We ran GW (G₀W₀@PBE) on monoclinic In$_2$Al$_2$S$_3$Se [No. 6] ((010)-plane biaxial strain: +0.75%) and found that its calculated smallest direct gap is 2.673 eV.
When monoclinic MgSn$_3$Zn$_2$O$_6$ [No. 6] (-1.5% (001) biaxial strain, out-of-plane dimension fixed) is calculated with PBE+D3(BJ), the calculated smallest direct gap is 1.254 eV.